At the rev-vdW-DF2 level, CH3OH on I/Mo(110) at an I precoverage of 6.2 atoms/nm² (1.12 nm² cell) shows a shortest bond from adsorbate O to surface Mo of 2.27 Å, a longest C-H bond length within the adsorbate of 1.10 Å, a C-O bond length within the adsorbate of 1.44 Å and a O-H bond length within the adsorbate of 0.99 Å.